Calculations on an O atom (bonded to 1 In, 1 Ga and 1 Zn at 1.85 to 2.04 Å) in amorphous InGaZnO_x (In/Ga/Zn molar ratio 1/4/1) (pristine structure from quench run 6) with LAK on r²SCAN geometries (remark: such values missed their lab check; a learned potential made the glass) yield an electric quadrupole coupling constant C_Q of the O-17 nucleus of 4.28 MHz.
With DD-r²SCAN, we obtain for the Te_O defect in cubic In2O3 (overall spin moment 1 μB when the defect charge is +1, 0 μB when it is 0) (remark: one charge is never the lowest (negative U); the host also self-traps holes; such barriers missed their lab check, and real ones can be far lower) a Marcus-theory energy barrier to hole capture, initial charge 0 of 0.48 eV.
Calculations on the Ti_B defect in cubic BAs in F-43m (most stable geometry for each charge state) with hybrid DFT (HSE06) (remark: not checked against measurements) yield a principal value of the isotropic elastic dipole tensor, P, for q = -1 and EF = E_VBM (positive = expansive) of 18.8 eV.
With PBEsol on r²SCAN geometries, we obtain for an excess Hf atom in non-crystalline Ta50C25N25 (initial guess: largest voids, structure relaxed, mean across sites) (remark: the same calculation in r2SCAN missed its lab check; a learned potential made the glass; some hops end in hardly any well; single hops understate the barrier to diffusion) a lowest single-hop migration barrier of 2.50 eV and a dissolution energy at the saddle point of the lowest-barrier hop, relative to bulk Hf of 1.07 eV.
Calculations on the Mo(110)/wz-Al0.67Sc0.33N(0001)/Mo(110) heterostructure under short-circuit conditions (8 cation planes thick, ordered alloy with zigzag chains of the rarer cation, bcc Mo strained to fit the film, abrupt single-domain model, with Hf in place of all the outermost cations at its top interface, polarized toward the top interface) with PBEsol on r²SCAN+rVV10 geometries (remark: not checked against measurements) yield an out-of-plane electric field E_film (negative if opposed to the polarization P) of 0.6 MV/cm.
Calculations on the first transition state in the aqueous cleavage of the Si-Sb bond of Si(OH)3-SbH2 (a cluster model of antimony-doped silicon) by HF2⁻ (3 further explicit waters, etchant at 1 mol/L, associative path; at this point: Si-F forms) with ωB97M-V/SMD//B3LYP-D4 yield a Si-Sb Wiberg bond order (bond to the leaving group) of 0.89, an IAO partial charge of the central Si of 1.54 e, an intrinsic atomic orbital (IAO) charge of the departing antimony of 0.09 e and a Wiberg bond index (WBI) for the incipient Si–F bond of 0.18.
Calculations on a C atom (in C6H16HfN2; bonded to 3 H and C; 0.6 Å below the adsorbate-free surface's top heavy atom) of the adsorbed product of the step O-H* + O-Hf(NEtMe)3* → (O)2Hf(NEtMe)2* + HNEtMe (earlier: Hf(NEtMe)4 binds at O-H and loses NEtMe as HNEtMe) on a-InGaZnO4 functionalized with OH at 6.9 groups/nm² (θ = 0.86 nm⁻²) with r²SCAN on r²SCAN+rVV10 geometries (remark: one small patch, and a learned potential made the glass; the surface is metastable, as it has a lower form; the product may have lower forms) yield a ground-state Bader charge of C of -0.05 e, a final-state partial charge on C from Bader analysis, including the charge of the core hole of -1.15 e and a ΔN_Bader of the adsorbate (core-hole state minus ground state, overestimates charge transfer) of 0.09.
Calculations on an added O atom (bonded to 2 Si at 1.58 to 1.78 Å with an angle of 127°; 3.3 Å into the amorphous Si4O5N2 from the interface) at a Si dangling bond (backed by two N and one O) with added O (charge -1; 2.7 Å into the amorphous Si4O5N2 from the interface) in a stack of Si4O5N2 film on the Si(001) substrate with hybrid DFT (HSE06) (remark: one small model of the interface) yield a ground-state O partial charge from intrinsic atomic orbitals of -0.94 e.
With DFT (PBEsol), we obtain for the band of the O-C stretch of CH3 bonded to O (the 2nd highest in wavenumber of 3 such; one mode per cell) at the reacting site before the step O-Hf(OMe)3* + H2S → O-Hf(OMe)2(SH)* + MeOH (earlier: Hf(OMe)4 monomer binds at O-H and loses OMe as MeOH) on Q³ α-cristobalite SiO2(101) surface (4.9 SiOH nm⁻²) (1.6 nm² supercell) (remark: such values missed their lab check in r2SCAN+rVV10) a harmonic wavenumber of 1104 cm⁻¹.
Calculations on a Zn atom (bonded to 4 O; 3.85 Å from the defect) at an O vacancy with one H 2.2 Å away (charge -1; as H on metal; the missing O was bonded to 4 Zn; the metals nearest to the vacant site are Zn at 1.6 Å, Zn at 1.6 Å, Zn at 1.9 Å, Zn at 2.3 Å and Zn at 3.4 Å) in amorphous In-Zn oxide (In:Zn = 1:5) with DFT (r2SCAN) (remark: such values missed their lab check; a learned potential made the glass; it may ionize in a larger cell; metals trap two of the electrons, and in HSE06 such forms are almost never as stable as charge +1) yield a C_Q(⁶⁷Zn) of 25.5 MHz and an EFG tensor asymmetry of 0.64.
With HSE06 ΔSCF on r²SCAN+rVV10 geometries, we obtain for a C atom (bonded to 3 H and B; C-B 1.62 Å) of intact adsorbed BMe3 on pristine α-Al2O3(0001) (θ = 0.73 nm⁻²) (remark: not checked against measurements) a core-level C 1s binding-energy shift (relative to C bonded to 3 H and B in gaseous BMe3) of -1.41 eV.
With r²SCAN ΔSCF on HSE06 geometries, we obtain for an added O atom (bonded to 1 Ga at 1.89 Å, 1 Zn at 2.02 Å and 2 In at 2.20 to 2.36 Å; 6.4 Å into the amorphous InGa3Zn2O8 from the interface) at interstitial O (charge 0; 6.4 Å into the amorphous InGa3Zn2O8 from the interface) in a stack of amorphous Al2O3 on an amorphous InGa3Zn2O8 substrate (remark: atoms' shifts narrowly missed their lab check; one small model of the interface; includes a wider rearrangement of the stack; atoms move off their sites) an O 1s binding energy shift relative to the average inside the defect-free amorphous InGa3Zn2O8 of -0.08 eV.